Calculated properties

rev-vdW-DF2//r²SCAN+rVV10 predicts that atomic N adsorbed on α-cristobalite SiO2(101) with 2.4 OSiMe3 and 2.4 OH per nm² (at an adsorbate coverage of 0.61 per square nanometre) (remark: not checked against measurements; one of several forms of this termination; at best metastable, as a reacted form is lower in r2SCAN+rVV10) has an adsorption energy E<sub>ads</sub> (negative = exothermic) of -0.15 eV and an E<sub>ads</sub> (vs. ½ N<sub>2</sub>) of 5.01 eV.